Simulation summary

HCl on Ru/Si-terminated RuSi(110) (CsCl type) with 3.1 Cl/nm² precoverage (A = 0.97 nm²) was studied in rev-vdW-DF2 (remark: an adsorbed state may be short-lived), where its shortest bond from adsorbate Cl to surface Ru equals 2.64 Å and its Cl-H bond length within the adsorbate equals 1.31 Å.